Simulation summary

A neutral vacant Al site (site 3 of 3) in GaAl5As6 (No. 25) (24-atom cell) was studied in GGA-PBEsol, where its mean outward shift of the defect site's first shell of neighbours equals -0.247 Å and its largest shift of a host atom equals 0.354 Å.

Within optB88-vdW, a slab model of the (001) surface of BaIr4In6 (about 10 Å thick (on the ordered crystal's own axes)) is found to have a density of states within about 0.2 eV of the Fermi level of 0.703 states/eV per atom.

Within B3PW91, BaLaCuTe3 (No. 62) is found to have a calculated widest gap near the Fermi level of 1.900 eV and a calculated gap between filled and empty levels of 1.900 eV.

A 2D slab of LiH2N (No. 15) (2 layers) was studied in optB88-vdW, where its calculated band gap equals 2.88 eV.

Au replacing Ir (next to 3 Co and 9 Ir) in Ir3Co (No. 12) (1 in 27) was studied in GGA-PBEsol, where its lattice constant a equals 4.645 Å, its lattice constant b equals 2.681 Å, its lattice constant c equals 8.715 Å, its mean distance from the doped site to its 12 nearest neighbours equals 2.713 Å and its change in volume per atom equals 0.593 %.

Sc replacing vanadium in α-vanadium(V) oxide (No. 59) (1 in 8) was studied in N12 (remark: doubtful: the run may have ended in a false, metastable or unconverged electronic or spin state), where its net spin moment of the cell equals 0.000 μB and its largest spin moment on one atom equals 0.002 μB.

The (11-20) surface of ZnAlAsS (R3m) (7.8 Å film) was studied in r2SCAN+rVV10, where its ionization energy equals 5.96 eV.

Ni substituting for Sn in IrSn2 (Fm-3m) (1 in 16) was studied in TM, where its density of states within about 0.4 eV of the Fermi level equals 0.502 states/eV per atom.

O substituting for N (site 1 of 5) in TaW3MoN5 (P3m1) (1 in 20) was studied in GAM, where its density of states within about 0.4 eV of the Fermi level equals 0.433 states/eV per atom.

Within HISS, Cr3Si-type triniobium aluminide is found to have a density of states within about 0.4 eV of the Fermi level of 0.973 states/eV per atom.

Within r²SCAN, a slab model of the (110) surface of Sr3MgIn2 (about 9 Å thick, with Al for the outermost In) (remark: doubtful) is found to have a density of states within about 0.2 eV of the Fermi level of 0.832 states/eV per atom.

Within SevenNet-l3i5 (machine-learned potential), VMn2Zn (P4/mmm) (remark: doubtful: it relaxed to a cell whose proportions differ from the given one's by over 8%) is found to have a lowest optical phonon at the zone centre (negative if imaginary) of 146.6 cm⁻¹.

The (100) face of ScRhCuSi2 (No. 119) (7.7 Å film) was studied in HSE06, where its density of states within about 0.2 eV of the Fermi level equals 0.443 states/eV per atom.

Within GGA-PBEsol, a neutral interstitial H atom in Cs5F4Cl (No. 12) (30-atom cell) (remark: doubtful: the moment doesn't fit the electron count, so bands are partly filled on this k-mesh) is found to have a net spin moment of the cell of 0.750 μB and a largest spin moment on one atom of 0.028 μB.

Within GGA-PBEsol, a slab model of the (11-20) surface of RbBS2 (about 8 Å thick, with K for the outermost Rb) is found to have an electron affinity of 1.44 eV.

Within r2SCAN+SOC, the (311) surface of W (Pm-3n) (5.9 Å film) is found to have a work function of 4.47 eV. As measured, W (bcc, Im-3m) has a work function of 4.5 eV (single crystal, (311) face, probe-hole field emission microscopy).

Within GGA-PBEsol, the (001) face of LaBiO4 (No. 15) (10.3 Å film) is found to have a calculated smallest direct gap of 0.682 eV.

Within HSE06, Fe replacing Co in L12 CoPt3 (1 in 8) (remark: doubtful: the cells may be in different spin or electronic states, so their differences needn't come from the stated change) is found to have a net spin moment of the cell of 26.53 μB.

Within HSE06, the (11-20) face of K4BeP2 (No. 166) (11.0 Å film) is found to have a surface energy of 0.32 J/m2.

Within rigid-ion Morse (force field), Al4ZrTi2O12 (No. 148) is found to have a volume of 9.7 Å³/atom.

Within HSE06, a neutral Se-on-Pt antisite in a sheet of HfSnPtSe6 (36-atom cell) is found to have an electron affinity of 4.86 eV.

Within rev-vdW-DF2, a 2D slab of ordered In0.5Ga0.5S (No. 8) (1 layer) is found to have a cleavage energy of 0.39 J/m2.

Within GGA-PBEsol, a neutral vacant Si site in CaPt2ZnSi (No. 129) (30-atom cell, from the pure elements) is found to have a formation energy of 2.19 eV.

Within r2SCAN+SOC, Ta substituting for Mo in ZrMo2B4 (C2/m) (1 in 10) is found to have a substitution energy of -0.95 eV.